First-principles data

Q: What does r2SCAN+rVV10 give for ordered Sn0.625Ge0.375O (space group Imm2) (+2.25% biaxial strain parallel to (001)) (remark: doubtful)?
A: The hole effective mass (harmonic mean over directions) is 1.424 m_e.